{"formula": "reaction Ir(EtCp)(cod)* → Ir(cod)* + (EtCp)* on Ir(211) precovered with 7.7 CO per nm²", "case": "1.82 nm² cell, cod: 1,5-cyclooctadiene", "xc": "harmonic transition-state theory on optB88-vdW//rev-vdW-DF2", "remark": "the same calculation in rev-vdW-DF2 missed its lab check on clean surfaces' barriers; any barrier to entering the layer is left out; DFT didn't follow the whole path; may be too fast, as any rise to the separated fragments isn't counted", "log10 of the reactive sticking probability at 300 °C, assuming no blocking by the layer": 0.0}
{"formula": "Si₂Cl₆(ads) → SiCl₂SiCl₃(ads) + Cl(ads) on tetragonal MoSi₂(112) (Si termination, Cl precoverage 6.5 nm⁻²)", "case": "1.24 nm² cell", "xc": "harmonic transition-state theory on RPBE//rev-vdW-DF2", "remark": "the saddle has no imaginary mode on a rigid slab; the surface itself rearranges; the layer rearranges into a higher form than its reference, and a lower one may exist; may include a further rebuilding of the surface; the barrier may be too low, as DFT didn't follow the whole path; may be too fast, as any rise to the separated fragments isn't counted", "log10 of the reactive sticking probability at 300 °C, assuming no blocking by the layer": -28.9}
{"formula": "reaction AlCl3* → AlCl2* + Cl* on Al-terminated θ-CuAl2(001) precovered with 2.2 acac per nm²", "case": "1.83 nm² cell, acac: acetylacetonate", "xc": "harmonic transition-state theory on RPBE//rev-vdW-DF2", "remark": "the saddle has no imaginary mode on a rigid slab; the surface itself rearranges; counts from the reactant's rearranged layer; the top may be too high, as its layer is in a higher form than the reactant's; may be too fast, as any rise to the separated fragments isn't counted", "log10 of the reactive sticking probability at 300 °C, assuming no blocking by the layer": -5.6}
{"formula": "bond scission in AlH(CH₃)₂* to give AlH(CH₃)* and CH₃* on the NiAl(110) slab terminated by Al and Ni and precovered with nickel at 22.4 atoms/nm²", "case": "0.94 nm² cell", "xc": "harmonic transition-state theory on RPBE//rev-vdW-DF2", "remark": "the surface itself rearranges", "reactive sticking coefficient at 300 °C (log10)": 0.0}
{"formula": "RuOF₄(ads) → RuF₄(ads) + O(ads) on Ru(0001) at a F precoverage of 11.8 nm⁻²", "case": "1.02 nm² cell", "xc": "harmonic transition-state theory on RPBE//rev-vdW-DF2", "remark": "may be too fast, as any rise to the separated fragments isn't counted", "log10 of the reactive sticking probability at 300 °C, assuming no blocking by the layer": -38.0}
{"formula": "the reaction Rh(acac)(CO)2* → Rh(acac)(CO)* + CO* on Rh(111) precovered with 5.1 C2H5 per nm²", "case": "1.57 nm² cell, acac: acetylacetonate", "xc": "harmonic transition-state theory on RPBE//rev-vdW-DF2", "remark": "may be too fast, as any rise to the separated fragments isn't counted", "log10 of the reactive sticking probability at 300 °C, assuming no blocking by the layer": -22.5}
{"formula": "reaction MoO2(acac)2* → MoO2(CH3C(O)CC(CH3)O)(acac)* + H* on Mo(110) precovered with 1.1 acac per nm²", "case": "1.75 nm² cell, acac: acetylacetonate", "xc": "harmonic transition-state theory on r²SCAN+rVV10//rev-vdW-DF2", "remark": "the same calculation in rev-vdW-DF2 missed its lab check on clean surfaces' barriers; the barrier may be far too high, as the path may not begin at the reactant's lowest pose; the search may have missed a lower arrangement of the layer; may be too fast, as any rise to the separated fragments isn't counted", "log10 of the reactive sticking probability at 300 °C, assuming no blocking by the layer": 0.0}
{"formula": "reaction Al(EtCp)(CH3)2* → Al(EtCp)(CH3)* + CH3* on Al-terminated Ni2Al3(10-11)", "xc": "harmonic transition-state theory on r²SCAN+rVV10//rev-vdW-DF2", "remark": "the same calculation in rev-vdW-DF2 missed its lab check on barriers; the saddle has no imaginary mode on a rigid slab; the saddle is mainly another motion than the bond's breaking; further bonds break past the saddle", "reactive sticking coefficient at 300 °C (log10)": 0.0}
{"formula": "reaction Al(CH3)3* → Al(CH3)2* + CH3* on Al/Sc-terminated Al3Sc(111) precovered with 2.5 (MeCp) per nm²", "case": "2.03 nm² cell", "xc": "harmonic transition-state theory on RPBE//rev-vdW-DF2", "remark": "the surface itself rearranges; the layer rearranges into a higher form than its reference, and a lower one may exist; may include a further rebuilding of the surface; any barrier to entering the layer is left out", "log10 of the reactive sticking probability at 300 °C, assuming no blocking by the layer": -20.5}
{"formula": "SiH₃CH₃(a) → SiH₂CH₃(a) + H(a) on Si-terminated NbSi₂(101̄2) predosed to a coverage of 9.1 Cl atoms/nm²", "case": "1.53 nm² cell", "xc": "harmonic transition-state theory on RPBE//rev-vdW-DF2", "remark": "the layer has a lower arrangement that the search missed; the surface itself rearranges; the layer rearranges into a higher form than its reference, and a lower one may exist; the search may have missed a lower arrangement of the layer; may include a further rebuilding of the surface; the barrier may be far too high, as the top wasn't joined to the reactant; getting through the layer probably has a higher barrier; no saddle, as the path falls straight to the products", "log10 of the reactive sticking probability at 300 °C, assuming no blocking by the layer": -13.6}
{"formula": "RuCl₄* → RuCl₃* + Cl* over Al-terminated RuAl(100) in the presence of 4.7 C₂H₅ per nm²", "case": "1.07 nm² cell", "xc": "harmonic transition-state theory on RPBE//rev-vdW-DF2", "remark": "the barrier may be too high, as the path starts above the reactants' lowest state; the layer rearranges into a higher form than its reference, and a lower one may exist; may be too fast, as any rise to the separated fragments isn't counted", "log10 of the reactive sticking probability at 300 °C, assuming no blocking by the layer": 0.0}
{"formula": "reaction TiBr4* → TiBr3* + Br* on Al-terminated γ-TiAl(110) precovered with 3.7 CH3CH(CH2)CH3 per nm²", "case": "1.37 nm² cell", "xc": "harmonic transition-state theory on rev-vdW-DF2", "remark": "this method missed its lab check on clean surfaces' barriers; the surface itself rearranges; the layer rearranges into a higher form than its reference, and a lower one may exist; may include a further rebuilding of the surface; getting through the layer probably has a higher barrier; no saddle, as the path falls straight to the products; may be too fast, as any rise to the separated fragments isn't counted", "log10 of the reactive sticking probability at 300 °C, assuming no blocking by the layer": -2.2}
{"formula": "H loss from Si₂H₆* to form SiH₃SiH₂* and H* on the Si-terminated (112) facet of tetragonal-phase WSi₂ already carrying 14.5 Si adatoms per nm²", "case": "1.24 nm² cell", "xc": "harmonic transition-state theory on rev-vdW-DF2", "remark": "this method missed its lab check on clean surfaces' barriers; the surface itself rearranges; the layer rearranges into a lower form than its reference; the search may have missed a lower arrangement of the layer", "reactive sticking coefficient at 300 °C (log10)": -0.7}
{"formula": "the reaction Al(C2H5)3* → Al(C2H5)2* + C2H5* on Al-terminated Al3Ti(110) precovered with 17.9 Ti per nm²", "case": "1.4 nm² cell", "xc": "harmonic transition-state theory on rev-vdW-DF2", "remark": "this method missed its lab check on clean surfaces' barriers; the program warned about an electronic state; no saddle, and the path may rise further; may be too fast, as any rise to the separated fragments isn't counted", "reactive sticking coefficient at 300 °C (log10)": 0.0}
{"formula": "Si₃H₈(a) → SiH₃SiH₂SiH₂(a) + H(a) on Si-terminated NiSi₂(111) predosed to a coverage of 15.6 Ni atoms/nm²", "case": "1.15 nm² cell", "xc": "harmonic transition-state theory on r²SCAN+rVV10//rev-vdW-DF2", "remark": "the same calculation in rev-vdW-DF2 missed its lab check on clean surfaces' barriers", "reactive sticking coefficient at 300 °C (log10)": 0.0}
{"formula": "SiH₂I₂(a) → SiH₂I(a) + I(a) on Si-terminated TaSi₂(101̄2) predosed to a coverage of 9.2 Cl atoms/nm²", "case": "1.53 nm² cell", "xc": "harmonic transition-state theory on RPBE//rev-vdW-DF2", "remark": "the layer has a lower arrangement that the search missed; the barrier may be too high, as the path starts above the reactants' lowest state; the surface itself rearranges; counts from the reactant's rearranged layer; the top may be too high, as its layer is in a higher form than the reactant's; may include a further rebuilding of the surface; the layer is metastable; DFT didn't follow the whole path", "log10 of the reactive sticking probability at 300 °C, assuming no blocking by the layer": -40.5}
{"formula": "reaction Co(iPr-dad)2* → Co(CH3CH(CH3)NCHCNCH(CH3)CH3)(iPr-dad)* + H* on Si-terminated CoSi2(111) precovered with 5.4 Cl per nm²", "case": "1.49 nm² cell, iPr-dad: 1,4-diisopropyl-1,4-diazabutadiene", "xc": "harmonic transition-state theory on r²SCAN+rVV10//rev-vdW-DF2", "remark": "the same calculation in rev-vdW-DF2 missed its lab check on clean surfaces' barriers; the barrier may be too high, as the path starts above the reactants' lowest state; any barrier to entering the layer is left out; may be too fast, as any rise to the separated fragments isn't counted", "log10 of the reactive sticking probability at 300 °C, assuming no blocking by the layer": -1.4}
{"formula": "SiH₃Cl(a) → SiH₂Cl(a) + H(a) on Si-terminated Mo₃Si(110) predosed to a coverage of 17.0 O atoms/nm²", "case": "1.35 nm² cell", "xc": "harmonic transition-state theory on RPBE//rev-vdW-DF2", "remark": "the layer has a lower arrangement that the search missed; the surface itself rearranges; counts from the reactant's rearranged layer; the top may be too high, as its layer is in a higher form than the reactant's; the search may have missed a lower arrangement of the layer; may include a further rebuilding of the surface; only an estimate, as no saddle converged", "log10 of the reactive sticking probability at 300 °C, assuming no blocking by the layer": -47.3}
{"formula": "reaction Si2Cl6* → 2 SiCl3* on Co/Si-terminated CoSi(100) precovered with 6.8 Cl per nm²", "case": "1.17 nm² cell", "xc": "harmonic transition-state theory on RPBE//rev-vdW-DF2", "remark": "the layer rearranges into a higher form than its reference, and a lower one may exist; only an estimate, as no saddle converged; may be too fast, as any rise to the separated fragments isn't counted", "log10 of the reactive sticking probability at 300 °C, assuming no blocking by the layer": -59.7}
{"formula": "decomposition of IrF₆* to IrF₅* + F* over Al/Ir-terminated IrAl(110) in the presence of coadsorbed CH₃CH(CH₂)CH₃ (2.9 nm⁻²)", "case": "1.02 nm² cell", "xc": "harmonic transition-state theory on optB88-vdW//rev-vdW-DF2", "remark": "the same calculation in rev-vdW-DF2 missed its lab check on clean surfaces' barriers; any barrier to entering the layer is left out; may be too fast, as any rise to the separated fragments isn't counted", "log10 of the reactive sticking probability at 300 °C, assuming no blocking by the layer": 0.0}
{"formula": "reaction Pt(CH3)3(Cp)* → Pt(CH3)3* + (Cp)* on Si-terminated PtSi(011) (axes b < a < c) precovered with 17.7 Pt per nm²", "case": "1.58 nm² cell", "xc": "harmonic transition-state theory on rev-vdW-DF2", "remark": "this method missed its lab check on clean surfaces' barriers; the barrier may be far too high, as the path may not begin at the reactant's lowest pose; the surface itself rearranges; may be too fast, as any rise to the separated fragments isn't counted", "reactive sticking coefficient at 300 °C (log10)": 0.0}
{"formula": "SiH₂I₂* dissociation to SiH₂I* + I* on the Ni/Si termination of NiSi(111), I-precovered at 5.2 nm⁻²", "case": "1.16 nm² cell", "xc": "harmonic transition-state theory on optB88-vdW//rev-vdW-DF2", "remark": "the same calculation in rev-vdW-DF2 missed its lab check on clean surfaces' barriers; the surface itself rearranges", "log10 of the reactive sticking probability at 300 °C, assuming no blocking by the layer": -14.9}